First-principles data

B2 CoGa (Pm-3m), (110) in-plane biaxial strain of +3% / DFT (r2SCAN) (remark: without LO-TO splitting) / highest Γ-point phonon frequency: 253 cm-1
InAsO4 (P3121), in the unit cell of InPO4 / DFT (PBEsol) / calculated min. direct gap: 2.342 eV